Computed values

formula  symmetry  case  theory  result
In4S2Te3Se  P1  ε_biax = -1% in the (010) plane  HSE  longest distance from Te to its first shell of neighbours 2.843 Å; strain normal to the (010) plane 0.803 %
SnGe5S2Te4  Cm  under uniaxial strain of +2% in the [100] direction  r²SCAN  longest distance from Te to its first shell of neighbours 3.526 Å; mean transverse strain -0.146 %